DFT results

Crystal; Symmetry; Theory; Result
Cr2IrB2; No. 58; r²SCAN; "log moment slope with log volume 1.96; hydrostatic bulk modulus 226 GPa"
Ni2Zn3In; P6/mmm; r²SCAN; "colour CIELAB (L*) 76; colour CIELAB (a*) -7; colour CIELAB (b*) 7; colour CIELAB (C*) 10"
Sn4Bi2P; R-3m; r2SCAN+rVV10; resistivity times mean free path along worst axis 29.5 ×10⁻¹⁶ Ω m²
Sr3CrTa2O9; No. 164; r²SCAN; "Curie temperature 419 K; mean field temperature 511 K; Curie Weiss temperature 511 K; magnon bandwidth 191 meV"